## C11b Cr2Al (I4/mmm)
TM results
calculated band gap: 0.0 eV

## GaAl4P4As (R3m), sheared by +3.6% between the [0001] and [11-20] axes
r2SCAN results
calculated band gap: 1.6 eV